DFT results

[PBEsol] Ir7Ni (Fm-3m): a = 7.607 Å, mass density = 21.19 g/cm³, average distance from each atom to its closest neighbor = 2.690 Å, minimum first-shell distance around Ni = 2.690 Å, longest Ni–X distance (X = first-shell neighbor) = 2.690 Å
[r2SCAN] VPt3Zn2 (P4/mmm), ε_biax = +0.8% in the (001) plane: N(E) within ~0.2 eV of E_F = 0.517 states/eV per atom, ΔE vs. the undeformed cell = 1.724 meV/atom, avg. in-plane stress (+ = tension) = 2.132 GPa
[PBEsol] Sc3Pd4Zn2 (C2/m): Θ_D (elastic) = 286.2 K
[HSE06+D3(BJ)] H2Hg2O3 (P-3m1): calculated band gap E_g = 0.00 eV
[PBEsol] PbZn3S2Se2 (Cmm2): formation enthalpy = -0.54 eV/atom
[PBEsol] CuSnO3 (R-3): calculated band gap E_g = 0.00 eV
[HSE06] Sn2Sb2Te3S2 (Cm): calculated band gap E_g = 0.28 eV
[HSE12s] Fe7Ni (Fm-3m) (remark: not the ground state): V/N = 12.9 Å³ per atom